Simulation summary

Q: What does HISS give for RbKPtTe2 (Imm2)?
A: The bulk elastic modulus is 25 GPa.

Q: What does r²SCAN+rVV10 give for a Ba-for-Cs substitution in Cs₂Sb₂Al₂O₇ (P3̄m1) (on 1 of 6 sublattice sites) (remark: doubtful: the moment doesn't fit the electron count, so bands are partly filled on this k-mesh)?
A: The calculated largest eigenvalue gap in the neighborhood of the Fermi level is 3.587 eV and the calculated occupied-unoccupied gap is 0.000 eV.